Simulation summary

InAlP2 (P-4m2) with C on 12.5% of the Al sites (1.4×10²¹ cm⁻³), ordered alloy, periodic array of neutral dopants, at the undoped r2SCAN lattice, site symmetry m, no spin-orbit coupling by TASK on r2SCAN geometries (remark: not checked against measurements; another form is close in energy, and other methods may prefer it; the valence band edge is ill-defined) → computed mean energy of the fourth-lowest minority-spin impurity band in the gap (above the valence band edge) 2.72 eV, computed bottom of the fourth-lowest minority-spin impurity band in the gap (above the valence band edge) 2.20 eV, computed top of the fourth-lowest minority-spin impurity band in the gap (above the valence band edge) 3.00 eV, filling of the fourth-lowest minority-spin impurity band in the gap 0.0 %, share on C of the fourth-lowest minority-spin impurity band in the gap 6.0 %, share on C's neighbors of the fourth-lowest minority-spin impurity band in the gap 21 %
alpha-quartz silica, hafnium–sulfur defect pair (Hf_Si–S_O), charge -1, spin 1/2, about C1 symmetry, nucleus: O with 2 Si at 1.59 to 1.64 Å, 3.82 Å from the atom with the most spin by r2SCAN on HSE06 geometries (remark: this charge is never the stable one; in a test radical the isotropic part was over 25% off the all-electron value) → isotropic ¹⁷O HFCC -21.4 MHz, electron–nuclear dipolar coupling constant T for ¹⁷O (A∥ = A_iso + 2T) -4.58 MHz
amorphous indium gallium zinc oxide with an atomic ratio of In:Ga:Zn = 3:1:2, O atom (bonded to 2 In and 2 Zn; 3.64 Å from the defect) at an O vacancy with one H 2.8 Å away (charge -1; as H on metal; the missing O was bonded to 1 In, 1 Ga and 2 Zn; the metals nearest to the vacant site are Ga at 1.5 Å, In at 1.8 Å, Zn at 2.7 Å, Zn at 2.9 Å and Zn at 3.0 Å) by LAK on r2SCAN geometries (remark: such values missed their lab check; a learned potential made the glass; it may ionize in a larger cell; metals trap two of the electrons, and in HSE06 such forms are almost never as stable as charge +1; the sign means little, as η is near 1) → ¹⁷O quadrupolar coupling constant C_Q -2.13 MHz
a-GaZnO (Ga:Zn = 2:1), O atom (bonded to 2 Ga and 1 Zn; 2.65 Å from the defect) at an O vacancy with one H 4.1 Å away (charge -1; as H on metal; the missing O was bonded to 2 Ga and 1 Zn; the metals nearest to the vacant site are Zn at 1.3 Å, Ga at 1.4 Å, Ga at 2.5 Å, Ga at 3.3 Å and Ga at 3.7 Å) by LAK on r2SCAN geometries (remark: such values missed their lab check; a learned potential made the glass; metals trap two of the electrons; includes a lasting rearrangement of the glass) → ¹⁷O quadrupolar coupling constant C_Q 4.90 MHz